Calculated properties

monoclinic C$_{16}$H$_{20}$B$_2$N$_2$ (space group P2$_1$/c) by G0W0 with the Bethe-Salpeter equation (from r²SCAN) -> lowest direct exciton energy (G0W0+BSE) 2.85 eV, computed exciton binding energy E$_b$ accounted for in the optical band gap 0.81 eV
rhombohedral MoAlO$_3$ (space group R3c), temperature: 300 by Boltzmann equation in r²SCAN+U (remark: without scattering by spins) -> isotropically averaged lattice contribution to the thermal conductivity at 300 K (DFT+U, r2SCAN functional) 13.6 W m-1 K-1, minimum over directions of the lattice thermal conductivity κ$_l$ at 300 K from Boltzmann transport using r2SCAN with a Hubbard U correction 12.94 W m-1 K-1, ratio of κ$_{ph}$ along the most conductive direction to that along the least conductive (300 K, Boltzmann equation, r²SCAN+U) 1.16
hexagonal Nd$_2$Ba$_3$F$_{12}$ (space group P$\bar{6}$) by DFT (LDA) -> formation energy from the elements -4.20 eV atom⁻¹
trigonal ScMg$_2$AsSe$_2$ (space group P3m1) by G₀W₀@r²SCAN -> computed G0W0 band gap to which the spectrum is shifted 1.83 eV, computed G0W0 band gap 1.83 eV
tetragonal BeSiP$_2$ (space group P$\bar{4}$m2), (100)-oriented surface by DFT-r2SCAN (remark: may be polar) -> surface formation energy 1.39 J/m2
monoclinic Sb$_2$O$_9$S$_2$ (space group C2/c) by DFT-r2SCAN -> net magnetic moment μ 0.00 μ_B/atom
SrCa3Al2Ge2O12 (space group P-4m2), (210) surface by r²SCAN+rVV10 -> surface formation energy 1.23 J/m2
monoclinic HfP$_2$O$_7$ (space group P2$_1$/c) by DFT-r2SCAN (remark: without LO-TO splitting) -> highest optical phonon frequency at Γ 1277 cm-1